{"formula": "α-cristobalite SiO2 (101) with silanol number α_OH = 4.9 nm⁻² (single silanols)", "case": "Hf atom (in Cl3H2HfO3Zr; bonded to 2 O and 3 Cl) of the adsorbed product of the step Zr-O-H* + HfCl4 → Zr-O-HfCl3* + HCl (earlier: ZrCl4 binds at O-H and loses Cl as HCl, then H2O replaces the grafted group's Cl with OH, releasing HCl (three times)), coverage 0.61 per nm²", "xc": "r2SCAN on r2SCAN+rVV10 geometries", "remark": "the product may have lower forms", "net Bader charge of the hafnium atom in the ground state [e]": 2.45, "Bader charge on core-ionised Hf, counting the hole's positive charge [e]": 2.50, "screening electrons gained by the adsorbate with the core hole (Bader count, which overstates charge transfer)": 0.11}
{"formula": "TaN(001)/a-HfO2/TaN(001) stack with 4.8 extra O atoms per nm²", "case": "Hf atom (bonded to 5 O at 2.02 to 2.56 Å and 1 N at 2.29 Å; 2.6 Å into the amorphous HfO2 from the electrode's outer plane) in a stack", "xc": "DFT-r2SCAN", "remark": "one small model of the interface; the stack has a lower, rebuilt form", "ground-state net Bader charge on the hafnium atom [e]": 2.69, "on-site electron population difference, core-hole state minus ground state, in bands within ~1 eV of E_F": 0.45}
{"formula": "Cl–Si(100)(2×1) with one Si–Cl bond per dimer atom", "case": "Hf atom (bonded to 4 F, and to 2 Cl of the surface) of intact adsorbed HfF4, coverage 0.85 per nm²", "xc": "r2SCAN on r2SCAN+rVV10 geometries", "remark": "at best metastable, as a reacted form is lower", "net Bader charge of the hafnium atom in the ground state [e]": 2.69}
{"formula": "hafnium zirconate", "sg": "Pc", "case": "Al–H complex (Al_Zr–H_i), polar orthorhombic phase, Hf and Zr in alternate (001) planes, charge -2, atom: Hf with 1 H at 1.99 Å and 7 O at 2.03 to 2.36 Å, 2.0 Å from the defect", "xc": "DFT-r2SCAN", "net Bader charge on Hf in the ground state [e]": 2.58, "defect-induced change in the Bader charge on hafnium [e]": -0.08}
{"formula": "metal-insulator-metal stack of monoclinic (010) HfO2 with (001) TiN electrodes", "case": "Hf atom (bonded to 5 O at 2.06 to 2.28 Å, 1 F at 2.10 Å and 1 N at 2.45 Å; bonded to the added F; 2.6 Å into the monoclinic HfO2(010) from the electrode's outer plane) at F on O's site (2.1 Å into the monoclinic HfO2(010) from the electrode's outer plane) in a stack", "xc": "DFT-r2SCAN", "remark": "one small model of the interface; the stack has a lower, rebuilt form; includes a wider rearrangement of the stack; atoms move off their sites", "ground-state net Bader charge on the hafnium atom [e]": 2.67, "on-site electron population difference, core-hole state minus ground state, in bands within ~1 eV of E_F": 0.64}
{"formula": "clean (110) surface of molybdenum", "case": "Hf atom (bonded to 4 Cl, and to 4 Mo of the surface) of intact adsorbed HfCl4, coverage 0.89 per nm²", "xc": "r2SCAN on r2SCAN+rVV10 geometries", "net Bader charge of the hafnium atom in the ground state [e]": 1.65, "Bader charge on core-ionised Hf, counting the hole's positive charge [e]": 1.23, "screening electrons gained by the adsorbate with the core hole (Bader count, which overstates charge transfer)": 1.29}
{"formula": "amorphous Si3N4 (NH2: 4.3 nm⁻², NH: 4.3 nm⁻²)", "case": "Hf atom (bonded to 4 O, and to 2 N of the surface) of intact adsorbed Hf(OMe)4, coverage 0.86 per nm²", "xc": "r2SCAN on r2SCAN+rVV10 geometries", "remark": "one small patch, and a learned potential made the glass; the surface is metastable, as it has a lower form", "net Bader charge of the hafnium atom in the ground state [e]": 2.57, "Bader charge on core-ionised Hf, counting the hole's positive charge [e]": 2.68, "screening electrons gained by the adsorbate with the core hole (Bader count, which overstates charge transfer)": 0.31}
{"formula": "indium gallium zinc oxide", "sg": "P2/m", "case": "Hf–Mg complex (Hf_In–Mg_Zn), Ga and Zn ordered in rows, charge +1, on the In site with 6 O at 2.17 to 2.23 Å, atom: Hf with 7 O at 2.07 to 2.33 Å, part of the defect", "xc": "DFT-r2SCAN", "net Bader charge on Hf in the ground state [e]": 2.66}
{"formula": "fluorinated (-111) face of monoclinic-phase HfO2 carrying 18.3 fluorine atoms per square nanometer", "case": "surface Hf atom (bonded to 3 O and 4 F, and to N of the adsorbate; 2.1 Å below the adsorbate-free surface's top heavy atom) beside intact adsorbed pyridine, coverage 0.76 per nm²", "xc": "r2SCAN on r2SCAN+rVV10 geometries", "remark": "the surface is metastable, as it has a lower form; a bond of the surface opens", "net Bader charge of the hafnium atom in the ground state [e]": 2.71, "Bader charge on core-ionised Hf, counting the hole's positive charge [e]": 2.86}
{"formula": "bare α-Al2O3(0001)", "case": "Hf atom (bonded to 4 Cl, and to 3 O of the surface) of intact adsorbed HfCl4, coverage 0.73 per nm²", "xc": "r2SCAN on r2SCAN+rVV10 geometries", "remark": "at best metastable, as a reacted form is lower", "net Bader charge of the hafnium atom in the ground state [e]": 2.50, "Bader charge on core-ionised Hf, counting the hole's positive charge [e]": 2.52, "screening electrons gained by the adsorbate with the core hole (Bader count, which overstates charge transfer)": 0.42}
{"formula": "monoclinic HfO2(010) between Mo(110) electrodes", "case": "Hf atom (bonded to 5 O at 1.98 to 2.40 Å; 2.5 Å into the monoclinic HfO2(010) from the electrode's outer plane) in a stack", "xc": "DFT-r2SCAN", "remark": "one small model of the interface", "ground-state net Bader charge on the hafnium atom [e]": 2.41, "on-site electron population difference, core-hole state minus ground state, in bands within ~1 eV of E_F": 0.44}
{"formula": "additional hafnium atom in the amorphous Ta4N5 matrix", "case": "relaxed from the largest voids, mean over sites", "xc": "DFT-r2SCAN", "remark": "a learned potential made the glass", "atoms-in-molecules (AIM) charge on Hf in its relaxed site [e]": 2.06, "Bader volume of Hf at its equilibrium site [Å3]": 11.5, "m_Hf at the local minimum [μB]": 0.0, "d_min(Hf–X) at rest, X = any neighbouring atom [Å]": 2.15}
{"formula": "Ir(111) with one fcc-bound O atom per four top-layer Ir atoms (2×2 periodicity)", "case": "Hf atom (bonded to 4 Cl, and to O of the surface) of intact adsorbed HfCl4, coverage 0.98 per nm²", "xc": "r2SCAN on r2SCAN+rVV10 geometries", "net Bader charge of the hafnium atom in the ground state [e]": 2.36, "Bader charge on core-ionised Hf, counting the hole's positive charge [e]": 2.24, "screening electrons gained by the adsorbate with the core hole (Bader count, which overstates charge transfer)": 0.85}
{"formula": "bare Ge(100), with buckled dimers (p(2×2))", "case": "Hf atom (bonded to 4 Cl, and to Ge of the surface) of intact adsorbed HfCl4, coverage 0.78 per nm²", "xc": "r2SCAN on r2SCAN+rVV10 geometries", "net Bader charge of the hafnium atom in the ground state [e]": 2.20}
{"formula": "monoclinic HfO2(010) between W(110) electrodes", "case": "Hf atom (bonded to 4 O at 2.03 to 2.17 Å and 3 W at 3.03 to 3.61 Å; 3.0 Å into the monoclinic HfO2(010) from the electrode's outer plane) in a stack", "xc": "DFT-r2SCAN", "remark": "one small model of the interface", "ground-state net Bader charge on the hafnium atom [e]": 2.28, "on-site electron population difference, core-hole state minus ground state, in bands within ~1 eV of E_F": 0.66}
{"formula": "Au", "sg": "Fm-3m", "case": "Hf on Au's site at the top of the slip by 1/6[11-2] on (111)", "xc": "DFT-r2SCAN", "hafnium Bader net charge at the nearest site to the fault plane [e]": 2.00, "nearest-neighbour distance of Hf at the site closest to the fault plane [Å]": 2.837, "Bader charge of Hf far from the fault [e]": 1.99, "Hf nearest-neighbour distance far from the fault plane [Å]": 2.893, "relaxation volume far from the fault [Å3]": 2.6}